Computed values

orthorhombic La<sub>4</sub>NiTi<sub>2</sub>N<sub>7</sub> (Immm) by r2SCAN+DMFT at 600 K with a fixed double counting => magnetic ions' share of the states at the poorer edge of the gap by DMFT, taken as 0 if there is no gap or a wide band sets it 0.00 %
tetragonal Be<sub>6</sub>SiC<sub>4</sub> (P-4m2) by diffusion Monte Carlo on cohesion (with LDA's fixed nodes, against r2SCAN) => correction by diffusion Monte Carlo to the cohesive energy -0.26 eV per atom
monoclinic Ni<sub>2</sub>MoS<sub>5</sub> (Pm) by r2SCAN+rVV10 => volume 18.9 Å³/atom
orthorhombic TiMoPt<sub>2</sub> (Cmcm) by r2SCAN => volume 15.2 Å³/atom
trigonal Ca<sub>4</sub>O<sub>3</sub> (P-3) by r2SCAN => formation energy -2.71 eV/atom
orthorhombic PtSnS<sub>2</sub> (Pmc2<sub>1</sub>), ISPIN = 1 by r2SCAN+rVV10 => density 7.70 g/cm³, cohesive energy 4.42 eV/atom
rhombohedral TiMo<sub>6</sub>S<sub>8</sub> (R-3) by r2SCAN => shear modulus 36 GPa, Young's modulus 94 GPa
tetragonal Nb<sub>2</sub>SiO<sub>7</sub> (P4<sub>2</sub>/mcm) by r2SCAN+rVV10 => net magnetic moment 0.00 μB/atom
triclinic CuAg<sub>2</sub>P (P1) by r2SCAN+rVV10 => volume 16.0 Å³/atom
triclinic Si<sub>3</sub>B<sub>4</sub> (P-1) by r2SCAN => volume 12.4 Å³/atom
Ba2V2Se5 (P-1) by r2SCAN => volume 27.8 Å³/atom
orthorhombic Pt<sub>3</sub>HgCd<sub>2</sub> (Cmcm) by r2SCAN => shear modulus 48 GPa, Young's modulus 131 GPa